{"compound": "rhombohedral GaSiSe", "space_group": "No. 166", "method": "r2SCAN+rVV10", "main component Vzz of the EFG tensor at Ga [×10²¹ V/m²]": -8.75, "gallium electric field gradient (EFG) asymmetry parameter": 0.00, "modulus of the gallium nuclear quadrupole coupling e²Qq/h [MHz]": 36.2, "highest ν_NQR(Ga) [MHz]": 18.1, "main component Vzz of the EFG tensor at Si [×10²¹ V/m²]": 0.31, "silicon electric field gradient (EFG) asymmetry parameter": 0.00}
{"compound": "monoclinic Pd₃Au₄Zn", "space_group": "No. 12", "method": "r²SCAN", "interband contribution to ε2 at 0.5 eV": 91, "interband contribution to ε2 at 0.75 eV": 60, "interband contribution to ε2 at 1 eV": 38, "interband contribution to ε2 at 1.25 eV": 28, "interband contribution to ε2 at 1.5 eV": 23, "interband contribution to ε2 at 2 eV": 16}